Simulation summary

According to rev-vdW-DF2, the reaction Ru(CH3)Cp(CO)2* → RuCp(CO)2* + CH3* on Ru(0001) precovered with 1.9 (Cp) per nm² (1.59 nm² cell) (remark: this method missed its lab check on clean surfaces' barriers; the clean surface's value is doubtful) has an energy of the transition state less that on the clean surface, both relative to the gas of 0.17 eV.